Computed values

crystal; space group; theory; result
GeP2Se6; R3; HSE06; calculated bandgap energy 1.04 eV
Ta5Fe4Ru; P4/mmm; r2SCAN; "rigidity modulus 85.3 GPa; Young modulus 227 GPa; Poisson ratio (ν) 0.33; ρ 13.9 g/cc; modulus of hydrostatic compression 221 GPa; elastic anisotropy index Aᵁ 0.05"